Q: What does HSE give for tungsten on a lattice site in diamond (carbon) (charge 0, spin 1, about Td symmetry, nucleus: W with 12 C at 1.86 to 2.59 Å, part of the defect and with the most spin)?
A: The N↑ − N↓ in the atom's Voronoi cell is 1.346 electrons, the spin-up minus spin-down s occupation in the atom's PAW sphere is 0.129 electrons, the site-projected net spin of p character (PAW sphere) is -0.002 electrons, the N$_{d}$↑ − N$_{d}$↓ in the atom's PAW sphere is 1.356 electrons and the f-projected spin magnetization within the atom's PAW sphere is -0.002 electrons.

Q: What does PBEsol on HSE06 geometries give for Li on Ga's site in β-Ga2O3 (C2/m) (charge -1, spin 1/2, on the Ga site with 4 O at a mean 1.84 Å, about Cs symmetry, nucleus: Ga with 6 O at 1.93 to 2.12 Å, 4.7 Å from the atom with the most spin, mean of 2 alike) (remark: the isotropic part lacks core polarization)?
A: The ⁶⁹Ga isotropic hyperfine coupling is -4.11 MHz and the b(⁶⁹Ga) (axial hf term, A∥ = a + 2b) is 0.40 MHz.

Task: estimate the r²SCAN result for an O atom (bonded to 1 In and 3 Zn; 2.91 Å from the defect) at interstitial H (charge -1; as a hydroxyl; nearest metals Zn at 2.5 Å, Zn at 2.8 Å, In at 2.8 Å, In at 2.8 Å and Zn at 2.8 Å) in a-InGaZnO (In:Ga:Zn = 5:1:3) (remark: such values missed their lab check; a learned potential made the glass; it may ionize in a larger cell; metals trap two of the electrons, and in HSE06 such forms are almost never as stable as charge +1; includes a lasting rearrangement of the glass).
Answer: oxygen-17 quadrupolar coupling C_Q 1.90 MHz and electric field gradient asymmetry parameter 0.43

Task: estimate the HISS result for interstitial W in monoclinic HfO2 (P21/c) (net spin 0 μB at charge 0 and 1 μB at charge -1) (remark: the spin is unsure).
Answer: total mass-weighted distortion ΔQ (0/-1) 5.83 amu^½ Å and maximum atomic displacement between charge states 0 and -1 0.47 Å

Task: estimate the r2SCAN+rVV10//rev-vdW-DF2 result for CHCOH adsorbed on Al/Cu-terminated η2-CuAl(001) (axes b < c < a) (remark: the same calculation in rev-vdW-DF2 missed its lab check on binding energies).
Answer: harmonic free energy of adsorption at 10 Pa and 200 °C -1.31 eV, harmonic free energy of adsorption at 10 Pa and 300 °C -1.04 eV and harmonic free energy of adsorption at 10 Pa and 400 °C -0.77 eV

Task: estimate the HSE result for Mg on Si's site next to O on C's site in 4H-SiC (P63mc) (4H polytype, charge -1, spin 1/2, on the hexagonal site of C and the quasi-cubic site of Si, about Cs symmetry, nucleus: Si with 3 C at 1.84 Å, with the most spin).
Answer: N↑ − N↓ in the atom's Voronoi cell 0.353 electrons, spin-up minus spin-down s occupation in the atom's PAW sphere 0.014 electrons, site-projected net spin of p character (PAW sphere) 0.156 electrons and N$_{d}$↑ − N$_{d}$↓ in the atom's PAW sphere 0.006 electrons

Task: estimate the r2SCAN with a full core hole result for an O atom (neighbours In at 2.08 Å (which has 6 O), In at 2.08 Å (6 O), In at 2.13 Å (5 O)) in amorphous In-Ga-Zn oxide (In:Ga:Zn = 4:1:1) (defect-free, quenched sample 5, 1 eV broadening, energy scale calibrated to ZnO's measured peak) (remark: such values missed their lab check; a learned potential made the glass).
Answer: rising-edge energy at 0.25 Mb in the O K-edge absorption spectrum 531.48 eV, O K-edge XAS centroid (528–548 eV) 537.88 eV, O K-edge XAS peak position (1st of 2 peaks) 533.2 eV and energy of the 2nd of 2 maxima in the oxygen K-edge X-ray absorption spectrum 538.5 eV

Task: estimate the LC-ωPBE-D3(BJ)/SMD//B3LYP-D4 result for water attack on the SiN_x model cluster SiF$_{3}$-N(SiH$_{3}$)$_{2}$ in the aqueous phase with rupture of the Si–N bond (6 further explicit waters, in pure water, associative path) (remark: this method missed its lab check).
Answer: Gibbs energy change ΔG for forming the prereaction complex from the separated reactants at 25 °C 24.5 kJ mol⁻¹, G(first intermediate, adduct) − G(separated reactants) at 25 °C -6.6 kJ mol⁻¹, Gibbs energy ΔG of transition state 2 (transfer of hydrogen) relative to the infinitely separated reactants at 25 °C 0.4 kJ mol⁻¹, G(INT2, adduct) − G(separated reactants) at 25 °C -1.3 kJ mol⁻¹, G$_{rel}$ of the 3rd TS (H transfer, T = 25 °C, zero at separated reactants) 13.4 kJ mol⁻¹ and relative free energy ΔG of the adduct INT3 at 25 °C with the separated reactants as reference 4.1 kJ mol⁻¹

Q: What does ωB97M-V//ωB97X-D3(BJ) give for the reactant complex (RC) for the ligand-exchange reaction Hf(CH$_{3}$)$_{3}$Cl + Al(CH$_{3}$)$_{3}$ → Hf(CH$_{3}$)$_{4}$ + Al(CH$_{3}$)$_{2}$Cl in the gas phase (singlet) (remark: not checked against measurements)?
A: The H$_{rel}$ (298 K, separated reactants as zero) is -72.0 kJ mol⁻¹.

Task: estimate the r2SCAN-D4//ωB97X-D3(BJ) result for gaseous Nb(SiMe3)F4 (name: tetrafluoro(trimethylsilyl)niobium) (remark: not checked against measurements).
Answer: IE_v 8.88 eV, first adiabatic ionization energy (cation relaxes to a rearranged structure) 7.25 eV, vertical electron affinity (VEA) 0.70 eV, electron affinity (adiabatic) 1.56 eV and vertical photodetachment energy of the anion 2.10 eV

Task: estimate the r2SCAN+rVV10 result for Al-doped antipolar orthorhombic Pbca Hf$_{0.75}$Zr$_{0.25}$O$_{2}$ with 12.5% Al on the cation sites and 3.12% charge-compensating O vacancies on the O sites (stress-free, one quasi-random Hf21Zr7Al4O62 cell).
Answer: ECN of Al 4.8, mean bond length of aluminum atoms 1.862 Å, ECN of Hf 6.6, mean bond length of hafnium atoms 2.123 Å, ECN of Zr 6.8 and mean bond length of zirconium atoms 2.158 Å

Task: estimate the ωB97X-D3(BJ) result for the transition state of the gas-phase ligand exchange Cu(acac)2 + Al(CH3)3 → Cu(acac)(CH3) + Al(acac)(CH3)2 (doublet path; acac: acetylacetonate).
Answer: net spin population (α − β) on the first reactant moiety 0.84

Task: estimate the PBE0-D3(BJ)//ωB97X-D3(BJ) result for the gas-phase dissociative ionization e⁻ + SbH2(OtBu) → SbH2 + OtBu⁺ (rearranged) + 2 e⁻ (remark: not checked against measurements).
Answer: thermochemical onset at 0 K 8.49 eV

Task: estimate the harmonic transition-state theory on r2SCAN+rVV10//rev-vdW-DF2 result for the reaction H2* → 2 H* on Si-terminated PtSi(011) (axes b < a < c) precovered with 11.4 F per nm² (1.58 nm² cell) (remark: the same calculation in rev-vdW-DF2 missed its lab check on clean surfaces' barriers; the surface itself rearranges; the layer rearranges into a lower form than its reference; an adsorbed state may be short-lived; the layer has a lower arrangement that the search missed; counts from the reactant's rearranged layer; the search may have missed a lower arrangement of the layer; may include a further rebuilding of the surface; the layer is metastable).
Answer: base-10 logarithm of the forward reaction rate constant in s⁻¹ at 200 °C -2.8, base-10 logarithm of the forward reaction rate constant in s⁻¹ at 300 °C -0.6 and base-10 logarithm of the forward reaction rate constant in s⁻¹ at 400 °C 1.0

Task: estimate the r²SCAN result for wurtzite GaN alloyed with Ca and Zr at 8.33% and 8.33% of the cation sites, respectively ((0001) film at 0% biaxial strain, one quasi-random Ga40Ca4Zr4N48 cell, uniform polarization reversal through the layered hexagonal structure) (remark: the same calculation in r2SCAN+rVV10 missed its lab check; real films switch at far lower fields).
Answer: forward intrinsic coercive field (maximum-slope estimate from the switching path) 34.9 MV/cm and intrinsic switching field from the maximum slope of the energy path, backward 34.0 MV/cm

Q: What does optB88-vdW//rev-vdW-DF2 give for the reaction SiH2I2* → SiH2I* + I* on Si-terminated MnP-type RhSi(011) (axes b < a < c) precovered with 8.8 Cl per nm² (1.58 nm² cell) (remark: the same calculation in rev-vdW-DF2 missed its lab check on clean surfaces' barriers; a lower path may have been missed; any barrier to entering the layer is left out)?
A: The transition-state level on the energy profile, with the gas-phase reactant as zero is 0.30 eV.

Task: estimate the HSE06 on r2SCAN geometries result for a Zn atom (bonded to 4 O; 3.89 Å from the defect) at an O vacancy (charge 0; the missing O was bonded to 2 Ga and 1 Zn; nearest metals Ga at 1.5 Å, Ga at 1.7 Å, Zn at 2.0 Å, Zn at 3.5 Å and Ga at 3.6 Å) in a-InGaZnO (In:Ga:Zn = 1:1:2) (remark: such values missed their lab check; a learned potential made the glass).
Answer: C_Q(⁶⁷Zn) -14.6 MHz

Task: estimate the rev-vdW-DF2 result for HfCp2(NH) adsorbed on Hf/N-terminated HfN(100) (remark: an adsorbate's ring lies on the surface, and has nearly left its metal).
Answer: shortest Hf-N distance (adsorbate Hf, surface N) 2.22 Å, d$_{min}$(Hf_ads-Hf_surf) 3.03 Å, shortest C-Hf distance (adsorbate C, surface Hf) 2.38 Å, shortest N-Hf distance (adsorbate N, surface Hf) 2.12 Å, maximum Hf-C bond length within the adsorbate 2.53 Å and intramolecular Hf–H bond length of the adsorbed species 2.06 Å

Task: estimate the RPBE result for Ga migration along the hcp Ru (10$\bar{1}$1)[1$\bar{2}$10] symmetric tilt GB (remark: the same calculation in r2SCAN missed its lab check).
Answer: relative energy of substitutional Ga, referenced to the most stable Ga state there 0.00 eV and relative stability of the Ga_Ru–V_Ru pair (energy above the most stable Ga state there) 1.75 eV

Q: What does G0W0@ωB97X-D3(BJ)//ωB97X-D3(BJ) give for gaseous MoO(OMe)2 (name: dimethoxooxomolybdenum) (remark: not checked against measurements; a ground state's spin is unsure)?
A: The binding energy of occupied level 1, counted from the highest, with levels of like energy grouped is 7.3 eV, the binding energy of occupied level 2, counted from the highest, with levels of like energy grouped is 11.1 eV, the binding energy of occupied level 3, counted from the highest, with levels of like energy grouped is 12.0 eV, the binding energy of occupied level 4, counted from the highest, with levels of like energy grouped is 12.6 eV, the binding energy of occupied level 5, counted from the highest, with levels of like energy grouped is 13.3 eV and the binding energy of occupied level 6, counted from the highest, with levels of like energy grouped is 16.0 eV.

Task: estimate the RPBE on r2SCAN geometries result for Li_i in amorphous Ni$_{55}$W$_{45}$ (relaxed from the largest voids, mean over sites) (remark: the same calculation in r2SCAN missed its lab check; a learned potential made the glass; other atoms move most in some hops; some hops end in hardly any well; single hops understate the barrier to diffusion).
Answer: lowest single-hop migration barrier 1.58 eV

Task: estimate the PBEsol + spin-orbit coupling + Landauer transport result for Sn at the Σ3 (112)[1-10] symmetric tilt grain boundary (coherent twin) in bcc W (substituting for W, 2.71 solute atoms per nm²) (remark: the same calculation in r2SCAN missed its lab check on pure metals' clean boundaries; may not be converged).
Answer: ΔRA relative to the clean boundary 0.57 fΩ m², ASR (area-specific resistance) 1.76 fΩ m², mean electron reflectivity 57.9 % and area-normalised Landauer conductance, G/A 0.3290 ×10¹⁵ S/m²

Q: What does HSE06 on r2SCAN geometries give for an In atom (bonded to 5 O; 2.45 Å from the defect) at an O vacancy (charge 0; the missing O was bonded to 3 In and 1 Zn; nearest metals Zn at 1.8 Å, In at 1.8 Å, In at 2.5 Å, In at 2.7 Å and Zn at 3.8 Å) in amorphous In-Zn-O with In:Zn = 2:1 (remark: such values missed their lab check, which had only other elements; a learned potential made the glass; the sign means little, as η is near 1)?
A: The ¹¹⁵In quadrupolar coupling constant C_Q is -297 MHz.

Q: What does GGA-PBEsol give for the band of the symmetric Hf-Cl stretch of Cl bonded to Hf and Rh (one mode per cell) at the reacting site after the step HfCl4 → HfCl3* + Cl* on clean Rh(111) (1.0 nm² cell) (remark: such values missed their lab check in r2SCAN+rVV10; the product may have lower forms)?
A: The band position (harmonic approximation) is 310 cm⁻¹.